[r²SCAN-D4/SMD//B3LYP-D4 with no outer waters] the aqueous half-reaction [RuO2F3(H2O)]⁻ + 2 H⁺ + 2 e⁻ ⇌ [RuF3(OH)2(H2O)]⁻ (remark: the same calculation in ωB97M-V/SMD missed its lab check; the method's mean absolute error on like measurements is 0.26 V): standard electrode potential relative to the standard hydrogen electrode (SHE) = 0.83 V
[PBE0-D3(BJ)/SMD//B3LYP-D4 with 12 explicit outer waters] the aqueous half-reaction [Cu(NH2OH)2(H2O)4]²⁺ + e⁻ ⇌ [Cu(NH2OH)2]⁺ + 4 H2O, ligand, in any protonation state: hydroxylamine (remark: the method's mean absolute error on like measurements is 0.19 V): standard electrode potential relative to the standard hydrogen electrode (SHE) = 0.37 V
[LC-ωPBE-D3(BJ)/SMD//B3LYP-D4 with no outer waters and a literature proton hydration energy] aqueous half-reaction [Ce(HO2)(H2O)7]³⁺ + e⁻ ⇌ [Ce(HO2)(H2O)6]²⁺ + H2O, ligand, in any protonation state: peroxide (remark: the same calculation in ωB97M-V/SMD missed its lab check; the method's mean absolute error on like measurements is 0.44 V): standard electrode potential relative to the standard hydrogen electrode (SHE) = 2.16 V
[PBE0-D3(BJ)/SMD//B3LYP-D4 with 12 explicit outer waters] redox pair [CoCl₂(H₂O)₄]⁺/[CoCl₂(H₂O)₄]⁰ (aqueous, n = 1) (remark: the method's mean absolute error on like measurements is 0.19 V): standard electrode potential relative to the standard hydrogen electrode (SHE) = 2.03 V
[r²SCAN-D4/SMD//B3LYP-D4 with no outer waters and a literature proton hydration energy] aqueous half-reaction [Cu(OH)(H2O)5]⁺ + e⁻ ⇌ [Cu(OH)(H2O)] + 4 H2O (remark: the same calculation in ωB97M-V/SMD missed its lab check; the method's mean absolute error on like measurements is 0.26 V): standard electrode potential relative to the standard hydrogen electrode (SHE) = 0.18 V
[LC-ωPBE-D3(BJ)/SMD//B3LYP-D4 with no outer waters and a literature proton hydration energy] aqueous half-reaction [RuOF3(OH)(H2O)] + 2 e⁻ ⇌ [RuF3(OH)3]²⁻ (remark: the same calculation in ωB97M-V/SMD missed its lab check; the method's mean absolute error on like measurements is 0.44 V): standard electrode potential relative to the standard hydrogen electrode (SHE) = 1.48 V
[r²SCAN-D4/SMD//B3LYP-D4 with no outer waters and a literature proton hydration energy] the aqueous half-reaction [MoO2(OH)(H2O)3]⁺ + e⁻ ⇌ [MoO(OH)3(H2O)] + H2O (remark: the same calculation in ωB97M-V/SMD missed its lab check; the method's mean absolute error on like measurements is 0.26 V): standard electrode potential relative to the standard hydrogen electrode (SHE) = 0.06 V
[ωB97M-V/SMD//B3LYP-D4 with 12 explicit outer waters] the aqueous half-reaction [Pd(OH)4(H2O)2] + 2 H⁺ + 2 e⁻ ⇌ [Pd(OH)2(H2O)2] + 2 H2O (remark: the method's mean absolute error on like measurements is 0.19 V): standard electrode potential relative to the standard hydrogen electrode (SHE) = 1.59 V
[r²SCAN-D4/SMD//B3LYP-D4 with 12 explicit outer waters] aqueous half-reaction [Cu(C2H3N3)(H2O)5]²⁺ + e⁻ ⇌ [Cu(C2H3N3)(H2O)2]⁺ + 3 H2O, ligand, in any protonation state: 1,2,4-triazole (remark: the method's mean absolute error on like measurements is 0.30 V; a structure keeps a stray imaginary mode): standard electrode potential relative to the standard hydrogen electrode (SHE) = 0.19 V
[PBE0-D3(BJ)/SMD//B3LYP-D4 with no outer waters] aqueous half-reaction [RuO2F2(H2O)] + H2O + 2 H⁺ + 2 e⁻ ⇌ [RuF2(OH)2(H2O)2] (remark: the same calculation in ωB97M-V/SMD missed its lab check; the method's mean absolute error on like measurements is 0.38 V): standard electrode potential relative to the standard hydrogen electrode (SHE) = 1.28 V
[ωB97M-V/SMD//B3LYP-D4 with 12 explicit outer waters] the aqueous half-reaction [RuOF3(OH)(H2O)] + 2 H⁺ + 2 e⁻ ⇌ [RuF3(OH)(H2O)2] (remark: the method's mean absolute error on like measurements is 0.19 V; a closed shell was kept, though an open one is lower): standard electrode potential relative to the standard hydrogen electrode (SHE) = 1.91 V
[PBE0-D3(BJ)/SMD//B3LYP-D4 with no outer waters and a literature proton hydration energy] aqueous half-reaction [Co(HO2)(H2O)5]²⁺ + e⁻ ⇌ [Co(HO2)(H2O)5]⁺, ligand, in any protonation state: peroxide (remark: the same calculation in ωB97M-V/SMD missed its lab check; the method's mean absolute error on like measurements is 0.38 V; a ligand is largely a radical, so the oxidation state is only formal): standard electrode potential relative to the standard hydrogen electrode (SHE) = 0.92 V